Simulation summary

Li2AuGa in F-43m / SCAN / mean density of states in a window of roughly ±0.4 eV centred on EF: 0.290 states/eV per atom
α-lead monoxide / SevenNet-0 (machine-learned potential) (remark: doubtful: it includes the strain energy of another functional's geometry) / ΔEf: -1.15 eV per atom [measured: formation enthalpy = -217.3 kJ/mol (litharge, 298 K)]
Ruddlesden-Popper Ba2ZrO4 in I4/mmm, Bi substituting for Zr, 1 in 5 / vdW-DF-cx (remark: doubtful: it includes the strain energy of another functional's geometry) / substitutional energy: 8.65 eV
Ta5NbC3 in Cm, vanadium replacing Ta (site 1 of 5), dopant: V, 20% / DFT (PBE) / mean density of states in a window of roughly ±0.4 eV centred on EF: 0.392 states/eV per atom
InGa3Al2N6 in P3m1, V_N (q = 0) (site 4 of 6), 36-site supercell / PBEsol+D3 / largest local magnetic moment (spin contribution): 0.157 μB
MgZnW2O8 in P2 / PBEsol0 / theoretical widest gap in the density of states around EF: 5.256 eV / theoretical energy gap between occupied and unoccupied states: 5.256 eV
lithium iodide in Fm-3m / r2SCAN meta-GGA / ΔEf: -1.49 eV per atom [measured: formation enthalpy = -65.07 kcal/mol (298 K)]
ordered Si0.5Ge0.25Sn0.25(11-20) slab in R3m, film thickness: 8.2 Å, termination: H / DFT (PBEsol) / theoretical smallest valence-to-conduction band gap at the same k-point: 1.046 eV
Cd3Zn2S3Se2 in R3m / AM05 / mh* (harmonic average over directions): 0.354 m0
ordered Mg0.5Zn0.5O(11-20) slab in R-3m, 5.9 Å thick / DFT-LDA / EA: 4.02 eV
Cd3Mg3S4Se2 in P3m1 / DFT (PBE) / ΔEf: -0.99 eV per atom
KF in Fm-3m, (110) surface, 20.6 Å film / r²SCAN+D3(BJ)-ATM / surface formation energy: 0.55 J m-2
ordered W0.25Mo0.75N in P-6m2, C_N (next to 3 Mo and 3 W), 1/16 substitution / DFT (PBEsol) / a-axis length: 2.838 Å / c lattice constant: 11.33 Å / mean dopant-site bond length (CN = 6): 2.158 Å / volumetric strain based on volume per atom: 0.193 %
TiNbRu2, (110)-oriented slab, ≈9 Å thick, Ru → Ir substitution at the outermost Ru sites / r2SCAN meta-GGA / work function φ: 4.32 eV
WS2, sheet / HSE06 hybrid DFT / EA: 3.58 eV
Cd5ZnSSe5 in P3m1, Zn_Se (q = 0) (site 2 of 5), 36-atom host supercell, chemical potentials taken from the elemental phases / MACE-MPA-0 (machine-learned potential) / formation energy E_f: 3.01 eV
zinc-blende ZnS in F-43m / DFT (PBE) / theoretical energy band gap: 2.25 eV [measured: band gap = 3.54 eV (sphalerite, 298 K)]
SnSi5C6(10-10) slab in P31m, 14.3 Å thick / HSE06 hybrid DFT / theoretical smallest valence-to-conduction band gap at the same k-point: 2.998 eV
tellurium, (0001)-oriented slab, ≈8 Å thick, Te → Se substitution at the outermost Te sites / r²SCAN+D3(BJ) / work function φ: 5.19 eV
Pt4Se3STe4, two-dimensional (2D) nanosheet / r2SCAN meta-GGA (remark: doubtful) / ionization potential: 6.03 eV
Ga4TeSeS2, sheet / DFT-LDA / a-axis length: 3.703 Å / average nearest-neighbor distance ⟨dNN⟩: 2.410 Å / thickness d from the bottommost to the topmost atom: 4.850 Å / average distance from Se to its 3 nearest neighbors: 2.424 Å / average distance from Te to its 3 nearest neighbors: 2.580 Å
ordered Hf0.5Zr0.5O2 in Cmmm / DFT (PBE) / a-axis length: 6.896 Å / lattice constant b: 6.911 Å / c lattice constant: 3.245 Å / mass per unit volume: 7.166 g/cc / average nearest-neighbor distance ⟨dNN⟩: 2.100 Å / shortest interatomic distance: 2.096 Å
CdSbSe3, two-dimensional (2D) nanosheet / SCAN / EA: 4.83 eV
Pb2SeTe in Pmc21 / CHGNet 0.3.0 (machine-learned potential) / volume: 34.0 A^3/atom
Cr3Fe2(100) slab in C2/m, 17.1 Å thick / DFT-LDA / work function φ: 4.64 eV
Ti3Ta2NbC6(100) slab in C2/m, 4.7 Å thick / DFT (PBEsol) / work function φ: 4.11 eV
β-Ge3N4 in P63/m, (0001) surface, 7.7 Å film / DFT-LDA / EA: 5.26 eV
tricopper germanide in P-6m2, O_i (q = 0), 36-atom cell, Cu-rich growth conditions / r2SCAN meta-GGA (remark: doubtful: it includes the strain energy of another functional's geometry) / formation energy E_f: -0.85 eV
ScGaAl2P4 in P4/mmm, (110) surface, 5.2 Å film / r2SCAN meta-GGA / average nearest-neighbor distance ⟨dNN⟩: 2.450 Å / z_max − z_min of the slab's atomic positions: 2.871 Å / shortest interatomic distance: 2.399 Å
Al6P3Sb2As(100) slab in C2, 12.3 Å thick / HSE06@PBE / ionization potential: 5.60 eV
WGeSi(001) slab in Cmcm, 7.0 Å thick / DFT (PBE) / average nearest-neighbor distance ⟨dNN⟩: 2.551 Å / z_max − z_min of the slab's atomic positions: 5.289 Å / shortest interatomic distance: 2.503 Å
titanium(10-10) slab in P6/mmm, 14.5 Å thick / WC / mean density of states in a window of roughly ±0.2 eV centred on EF: 1.216 states/eV per atom